{"formula": "bare Cu(111) surface", "case": "surface Cu atom (bonded to 9 Cu, and to Br and Ge of the adsorbate; level with the adsorbate-free surface's top heavy atom; one of 2 alike) beside reacted GeBr4 (split into Br2Ge (on Cu) and 2 × Br (on Cu)), θ = 1.14 nm⁻²", "xc": "PBEsol ΔSCF on r²SCAN+rVV10 geometries", "remark": "its lab check passed, but had no case like this; other products may be lower", "core-level Cu 2p3/2 binding energy (from the Fermi level, calibrated to one measured line) [eV]": 932.83, "core-level Cu 2p3/2 binding-energy shift (relative to the substrate's own line) [eV]": 0.02}